B4CeCo6Y (P6/mmm) by PET-OMat-S (machine-learned potential) → formation energy -0.49 eV per atom